First-principles data

Formula; Symmetry; System; Method; Remark; Result; expt.
LiMn₃O₆; Cm; -; r²SCAN+U; -; ΔH_f -1.99 eV atom⁻¹; -
V₇Al₃; I4/m; -; DFT (r2SCAN); -; "mass per unit volume 5.08 g/cm^3; energy relative to competing phases 21 meV per atom; cohesive energy 4.61 eV atom⁻¹; DOS at the Fermi level 0.81 per eV per atom"; -
KIrTaO₆; Imm2; -; r²SCAN+rVV10; -; V/N 15.0 Å^3/atom; -
potassium scandium diphosphate (KScP₂O₇); P312; start: r²SCAN; G0W0@r²SCAN; -; "smallest direct energy gap from single-shot GW with r²SCAN orbitals and eigenvalues 9.17 eV; offset of the smallest direct gap above the band gap in G0W0 starting from r2SCAN 0.32 eV"; -
NaNi₂AlO₆; P2/m; -; r²SCAN+rVV10; -; ΔH_f -1.73 eV atom⁻¹; -
Rb₂TaOF₅; I4; -; r²SCAN+rVV10; -; V/N 18.4 Å^3/atom; -
HfIBr; Pnma; -; r²SCAN+rVV10; -; ΔH_f -1.09 eV atom⁻¹; -
B6Se; Pmna; -; r²SCAN+rVV10; -; net magnetization 0.00 μ_B/atom; -
LiDyO2; Pnma; -; hybrid DFT (HSE06); 4f levels left out; calculated E_g (direct) 6.32 eV; -
RuO(SeO₃); C2/m; -; r²SCAN+rVV10; -; V/N 12.0 Å^3/atom; -
ScTaCo₂Sb₂; R3m; -; DFT-PBE; -; V/N 18.1 Å^3/atom; -
La2Ti3O9; P4/mmm; -; r²SCAN+U; -; "bulk modulus B 193 GPa; shear modulus 82 GPa; Young's modulus of elasticity 215 GPa"; -
kotulskite (palladium monotelluride); P6₃/mmc; -; DFT (r2SCAN); -; "mass per unit volume 8.94 g/cm^3; cohesive energy 3.54 eV atom⁻¹; DOS at the Fermi level 0.528 per eV per atom"; density = 9.18 g/cm³ (kotulskite, nickeline type), cohesive energy = 626 kJ/mol (heats of formation)
bismuth ferrite (BiFeO₃); P4mm; -; hybrid DFT (HSE06); -; calculated E_g (direct) 3.17 eV; -
titanium carbide (TiC); P6₃/mmc; -; DFT (r2SCAN); -; ΔH_f -0.53 eV atom⁻¹; TiC (Fm-3m): formation enthalpy = -44.1 kcal/mol (298 K, composition TiC0.996, corrected with newer TiO2 formation heat, combustion calorimetry)
NiPdO₂; R3̄m; -; DFT (r2SCAN); -; net magnetization 0.00 μ_B/atom; -
Na₂V₂OS₂; I4/mmm; -; r²SCAN+rVV10; -; "highest magnetic moment on any atom 1.92 μ_B; μ_0M 0.00 T; E(lowest non-FM order) − E(FM) -390 meV per magnetic atom"; -
Si₂O₃(OH)₂·3H₂O; P1; -; r²SCAN+rVV10; -; calculated E_g (direct) 6.08 eV; -
cesium hexafluorophosphate (CsPF₆); R3̄; -; DFT (r2SCAN); -; "mass per unit volume 3.59 g/cm^3; energy relative to competing phases -231 meV per atom; cohesive energy 4.21 eV atom⁻¹"; -
Tl4Nb2S11; C2; -; r²SCAN+rVV10; -; gravimetric O₂ uptake in the first step 5.9 %; -
AcBiPo; I4/mmm; -; r²SCAN+rVV10; -; "mass per unit volume 9.82 g/cm^3; cohesive energy 4.20 eV atom⁻¹; DOS at the Fermi level 0.226 per eV per atom"; -
NaCd₂InS₄; Cm; -; hybrid DFT (HSE06); -; calculated E_g (direct) 2.27 eV; -
Ag₄SO₄; I4̄; -; TASK; -; calculated difference between the minimum direct gap and the fundamental gap with the TASK functional 0.02 eV; -
GeTa₃Se₆; P6₃/mcm; -; DFT (r2SCAN); -; "mass per unit volume 8.11 g/cm^3; energy relative to competing phases 52 meV per atom; cohesive energy 5.09 eV atom⁻¹; DOS at the Fermi level 0.30 per eV per atom"; -
sodium diselenide (NaSe); P6̄2m; -; hybrid DFT (HSE06); -; calculated E_g (direct) 1.90 eV; -
CsPt₂IrSe₆; P3̄1m; -; hybrid DFT (HSE06); -; calculated E_g (direct) 2.12 eV; -
Pt3O4; Pm-3n; -; DFT (r2SCAN); -; "mass per unit volume 12.32 g/cm^3; energy relative to competing phases -40 meV per atom; cohesive energy 4.63 eV atom⁻¹; DOS at the Fermi level 0.61 per eV per atom"; Pt3O4 (cubic): density = 12.3 g/cm³
TlAg5Se3; P4/nbm; -; r²SCAN+rVV10; -; net magnetization 0.00 μ_B/atom; -
MgAs2; I4122; -; r²SCAN+rVV10; -; V/N 23.9 Å^3/atom; -
SrIn₄; C2/m; -; DFT-PBE; -; "mass per unit volume 6.19 g/cm^3; energy relative to competing phases 0 meV per atom; cohesive energy 2.46 eV atom⁻¹; DOS at the Fermi level 0.38 per eV per atom"; -
Yb₃SbN; Pm3̄m; -; DFT (r2SCAN); -; bulk modulus B_0 74 GPa; -
LiCoF₄; P2₁/c; -; r²SCAN+U fit to orders; -; "spin-wave bandwidth (total-energy mapping method) 29 meV; Weiss constant from a fit to ordered spin states -223 K; magnon speed from a fit to the energies of magnetic configurations 12.0 km s⁻¹; Néel temperature in the mean-field approximation from a fit to the energies of magnetic configurations 221 K"; -